Task: estimate the r2SCAN meta-GGA result for Ru at the fcc Rh Σ9 (221)[11̄0] symmetric tilt GB (most favorable segregation site, 1 solute per 0.87 nm²).
Answer: shortest Ru-Rh distance from the solute 2.65 Å, Bader charge of the Ru solute 0.27 e, Hirshfeld magnetic moment of the Ru solute 0.00 μB and Voronoi volume of the Ru solute 13.5 Å³